DFT results

compound & symmetry & case & functional & remark & electron affinity [eV] \\
\hline
Ca$_2$PN$_3$ & Cmce & (001) facet, 11.2 Å thick film & DFT (LDA) & - & 1.96 \\
PtOF2 & - & sheet & DFT (PBEsol) & - & 8.13 \\
Rb2TeCl6 & I4/m & (101) surface, 11.8 Å film & mBEEF & - & 3.57 \\
In$_2$ScYN$_4$ & P4mm & (110) facet, 11.7 Å thick film & MS0 & - & 2.85 \\
FrKCl2 & R-3m & (11-20) surface, 4.7 Å film & HLE16 & - & 1.43 \\
ordered PbSe$_{0.5}$Te$_{0.5}$ & R3m & (11$\bar{2}$0) facet, 4.3 Å thick film & SOGGA & - & 3.62 \\
BiSbSeTe$_2$ & Cm & two-dimensional structure, layer count 1 & rev-vdW-DF2 & doubtful & 4.95 \\
AgRbS$_3$ & C2/c & (001) facet, 3.5 Å thick film & DFT (r2SCAN) & - & 2.52 \\
ZnHg$_2$S$_3$ & Cmc2$_1$ & (010) facet, 10.5 Å thick film & HSEsol & - & 4.56 \\
ordered Mg$_{0.8}$Zn$_{0.2}$Se & I$\bar{4}$m2 & (100) facet, 8.3 Å thick film & BLYP & - & 3.17 \\
Cs2SnCl2At2 & I4/mmm & (100) surface, 5.6 Å film & DFT (PBEsol) & - & 2.54 \\
CuBa$_2$Ge$_2$O$_7$ & P$\bar{4}$2$_1$m & (100) facet, 4.2 Å thick film & HISS & - & 2.30 \\
ordered Mg$_{0.4}$Zn$_{0.6}$Se & I$\bar{4}$m2 & (100) facet, 8.1 Å thick film & hybrid DFT (HSE06) & - & 3.42 \\
NiRuTi$_2$Sb$_2$ & I$\bar{4}$2d & (110) facet, 4.2 Å thick film & r2SCAN+rVV10 & - & 4.02 \\
Li$_2$KAs & Pmmn & (010) facet, 9.9 Å thick film & MS2 & - & 1.83 \\
MgBa$_2$S$_2$I$_2$ & I4/mmm & (100) facet, 7.4 Å thick film & DFT (PBEsol) & - & 2.54 \\
GdNbO4 & I41/a & (101) surface, 14.2 Å film & hybrid DFT (HSE06) & - & 1.15 \\
caesium hexafluoroplatinate(IV) (Cs$_2$PtF$_6$) & P$\bar{3}$m1 & (11$\bar{2}$0) facet, 12.4 Å thick film & DFT (LDA) & - & 4.24 \\
RaGa2Br6 & R3 & sheet, 2 layers & rev-vdW-DF2 & doubtful & 3.70 \\
Zn$_2$CaRb$_2$Se$_4$ & C2/m & (010) facet, 8.2 Å thick film & r2SCAN+rVV10 & - & 2.58 \\
SrWGaO5 & C2/c & (010) surface, 9.1 Å film & DFT (r2SCAN) & - & 3.54 \\
nickel(II) molybdate (NiMoO$_4$) & Cmcm & (110) facet, 9.4 Å thick film & optB88-vdW & doubtful & 5.01 \\
CoSb$_2$O$_3$Br$_2$ & - & two-dimensional structure & DFT (PBEsol) & not the ground state & 4.38 \\
LiMgCl2Br & P21/m & (010) surface, 7.5 Å film & DFT (PBEsol) & - & 2.58 \\